Simulation summary

gas-phase dissociative electron attachment e⁻ + WOCl4(PMe3) → WCl4(PMe3) + O⁻ / r2SCAN-D4//ωB97X-D3(BJ) (remark: not checked against measurements) / thermodynamic threshold energy at 0 K: 4.32 eV
electron-induced heterolysis of gas-phase Al(PH3) into the Al anion and the PH3 cation / B2GP-PLYP-D3(BJ)//ωB97X-D3(BJ) (remark: not checked against measurements) / thermodynamic threshold energy at 0 K: 9.69 eV
the gas-phase dissociative electron attachment e⁻ + Al(nBu)Cl2 → Al(nBu)Cl + Cl⁻ / r2SCAN-D4//ωB97X-D3(BJ) (remark: not checked against measurements) / thermodynamic threshold energy at 0 K: 1.47 eV
gas-phase dissociative electron attachment e⁻ + SeHMe → SeMe + H⁻ / ωB97M-V//ωB97X-D3(BJ) (remark: not checked against measurements) / thermodynamic threshold energy at 0 K: 2.36 eV
gas-phase dissociative electron attachment e⁻ + SnCl4(NCMe) → SnCl3(NCMe)⁻ (as loosely held pieces) + Cl, NCMe: acetonitrile / PBE0-D3(BJ)//ωB97X-D3(BJ) (remark: not checked against measurements) / thermodynamic threshold energy at 0 K: -0.79 eV
gas-phase ion-pair formation e⁻ + Mo(EtCp)(CO)(NO) → Mo(EtCp)(CO)⁺ + NO⁻ + e⁻ / PBE0-D3(BJ)//ωB97X-D3(BJ) (remark: not checked against measurements) / thermodynamic threshold energy at 0 K: 9.36 eV
gas-phase dissociative ionization e⁻ + AsMe2(NHMe) → AsMe(NHMe) + CH3⁺ + 2 e⁻ / r2SCAN-D4//ωB97X-D3(BJ) (remark: not checked against measurements) / thermodynamic threshold energy at 0 K: 12.50 eV
the gas-phase dissociative ionization e⁻ + PBr2 → PBr⁺ + Br + 2 e⁻ / r2SCAN-D4//ωB97X-D3(BJ) (remark: not checked against measurements) / thermodynamic threshold energy at 0 K: 11.86 eV
dissociative ionization of gas-phase LaCl3(NH3) by electron impact to give LaCl2(NH3)⁺ + Cl + 2e⁻ / PBE0-D3(BJ)//ωB97X-D3(BJ) (remark: not checked against measurements) / thermodynamic threshold energy at 0 K: 10.68 eV
dissociative ionization of gas-phase LuOCl by electron impact to give LuCl⁺ + O + 2e⁻ / r2SCAN-D4//ωB97X-D3(BJ) (remark: not checked against measurements) / thermodynamic threshold energy at 0 K: 12.94 eV
dissociative ionization of gas-phase SbH2Cl by electron impact to give SbHCl⁺ + H + 2e⁻ / PBE0-D3(BJ)//ωB97X-D3(BJ) (remark: not checked against measurements) / thermodynamic threshold energy at 0 K: 11.11 eV
the gas-phase dissociative ionization e⁻ + SbH2(NMe2) → SbH2 + NMe2⁺ + 2 e⁻ / CCSD(T)//ωB97X-D3(BJ) (remark: not checked against measurements; a ground state's spin is unsure; the ion is taken intact, though it has a lower isomer) / thermodynamic threshold energy at 0 K: 11.02 eV
dissociative ionization of gas-phase C6F6 by electron impact to give C6F5⁺ + F + 2e⁻, parent molecule: hexafluorobenzene / ωB97M-V//ωB97X-D3(BJ) (remark: a ground state's spin is unsure; spin-contaminated) / thermodynamic threshold energy at 0 K: 14.94 eV
F⁻ formation from gaseous IrO2F2 by electron-induced ion-pair dissociation, leaving IrO2F⁺ / B2GP-PLYP-D3(BJ)//ωB97X-D3(BJ) (remark: not checked against measurements; spin-contaminated) / thermodynamic threshold energy at 0 K: 9.66 eV
gas-phase dissociative ionization e⁻ + ZnMe(vinyl) → Zn(vinyl) + CH3⁺ + 2 e⁻ / ωB97M-V//ωB97X-D3(BJ) (remark: not checked against measurements) / thermodynamic threshold energy at 0 K: 12.96 eV
the gas-phase dissociative electron attachment e⁻ + GeH(NMe2)2 → Ge(NMe2)2 + H⁻ / r2SCAN-D4//ωB97X-D3(BJ) (remark: not checked against measurements) / thermodynamic threshold energy at 0 K: 0.76 eV